DFT results

With HSEsol, we obtain for monoclinic Cs$_{12}$Pb$_{11}$HgBr$_{24}$Cl$_{12}$ [C2/m, monoclinic] a calculated band gap E$_{g}$ of 3.2 eV.
Calculations on Zr2CTe [P63/mmc] with DFT-r2SCAN yield a heat of formation of -1.1 eV atom⁻¹.
With DFT-r2SCAN, we obtain for CaAg2O4 [I41/a] a total magnetic moment per atom of 0.0 μ_B/atom.
Calculations on PbTe2 [I4/mcm] (face: (0 0 1)) with DFT-r2SCAN yield a relative area of the {001} form in the equilibrium morphology of 0.0 %.
With DFT-r2SCAN, we obtain for ZB InAs (100) a surface formation energy of 0.8 J m-2. Measurements on InAs (F-43m) find a surface energy of 0.43 J/m² (single crystal, (110) face, indentation).
Calculations on orthorhombic Hf$_{3}$SiC (011) [Cmcm, orthorhombic] with DFT-r2SCAN yield a work function of 3.8 eV.
Calculations on the neutral point defect $\mathrm{Va_{Ag}}$ in orthorhombic AgMg$_{2}$InSe$_{4}$ [Pmn2$_{1}$, orthorhombic] with r2SCAN+rVV10 yield a net magnetic moment of the vacancy supercell relative to the pristine supercell of 0.00 μ_B.
With r2SCAN+rVV10, we obtain for tetragonal CdBeSe$_{2}$ [P$\bar{4}$m2, tetragonal] a total magnetic moment per atom of 0.0 μ_B/atom.